Simulation summary

compound	system	functional	remark	single-point removal energy of neutral HfF5 with no geometry optimization [eV]
rearranged form of amorphous HfO2 with F, then modified (O replaced by 2 F: 3.3 per nm²)	recoil ejection of HfF5 from the surface, kick away from the surface along its normal, on HfF5 as a whole incl. bridging ligands, 1 Hf-O, 1 Hf-F and 4 F-Hf anchoring bonds, Hf 2.21 Å below the topmost atom, 1.19 nm² cell, 0 K	r²SCAN	not checked against measurements; a learned potential made the glass	14.56